DFT results

Within ωB97M-V//r²SCAN+rVV10, the etch step (*Si)2(*SiH)Si(OH) + HBr(g) → (*Si)2SiBr(OH) + *SiH2 (HBr breaking the Si-Si dimer bond) on Si(100)-(2×1) with one OH and one H on each dimer, all OH on the same side of the dimer row (1.18 nm² cell) (remark: r2SCAN+rVV10 missed its lab check on barriers) is found to have a reaction barrier with respect to the adsorbed reactant of 1.17 eV, an energy of the transition state relative to the isolated reactants of 0.78 eV and a reverse activation energy of 1.94 eV.
The etch step (*CH2)(*O)2SiF + H(g) → (*O)2SiF• + *CH3 (H• breaking the Si-C back bond, from the C side; CH2 in place of one of the site's O neighbours) on SiO2(101) (α-cristobalite) with a surface hydroxyl density of 4.9 nm⁻² in the form of single silanols (1.63 nm² cell) was studied in RPBE//r²SCAN+rVV10 (remark: r2SCAN+rVV10 missed its lab check on barriers; semilocal DFT tends to lower or remove radicals' barriers), where its reaction barrier with respect to the adsorbed reactant equals 1.18 eV, its energy of the transition state relative to the isolated reactants equals 1.28 eV and its overall barrier (largest rise from any state to a later one) equals 1.28 eV.